DFT results

Compound; Case; Theory; a-axis length [Å]; Average of the 12 shortest interatomic distances from the doping site [Å]; Lattice volume change on a per-atom basis [%]
A15 Mo₃Sn; Mn incorporated on the Sn sublattice (MnSn), 1 in 8; DFT (r2SCAN); 5.077; 2.775; -0.966